ScInAl2N4 (I-4) (+2.4% uniaxial strain along [001]) was studied in DFT-PBEsol, where its lattice parameter along the a axis equals 4.642 Å, its lattice parameter c equals 9.290 Å, its density ρ equals 4.475 g/cm³, its ⟨d_NN⟩ equals 1.961 Å, its minimum first-shell coordination distance d_min of N equals 1.906 Å and its longest N bond length in the first coordination shell equals 2.161 Å.

Within DFT-PBEsol, vanadium(V) oxide (Cmmm) (using the Ta₂O₅ cell parameters) is found to have an average distance from the V site to its 6 nearest neighbors of 2.006 Å.

NiCoPd (I4mm) was studied in MACE-MPA-0 (machine-learned potential), where its Hill-averaged shear modulus G_H equals 87.72 GPa, its VRH Young's modulus equals 227.4 GPa, its c11 equals 313.8 GPa, its c12 equals 88.91 GPa, its c13 equals 152.0 GPa and its c33 equals 260.5 GPa.

YGa₃Al₂N₆ (Cm) was studied in DFT-PBE, where its density ρ equals 4.891 g/cm³, its ⟨d_NN⟩ equals 1.942 Å, its lattice parameter along the a axis equals 10.83 Å, its b-axis lattice constant equals 3.261 Å, its lattice parameter c equals 9.233 Å and its interaxial angle β in the conventional cell equals 114.7 °.

strontium aluminum tantalate (P4/mmm) (+1.2% [001]/[100] shear strain) was studied in DFT-PBE (remark: doubtful), where its reciprocal of the direction-averaged inverse hole effective mass equals 1.264 m_0.

HZO (P2₁/m) ((001) in-plane biaxial strain of -2%) was studied in HSE06@PBE, where its calculated electronic band gap equals 6.2 eV.

Pb₂HfTiO₆ (P4mm) was studied in r²SCAN+rVV10, where its incompressibility equals 134 GPa.

Ga₂AlB₂N₅ (Imm2) was studied in rVV10 (remark: doubtful), where its reciprocal of the direction-averaged inverse hole effective mass equals 0.859 m_0.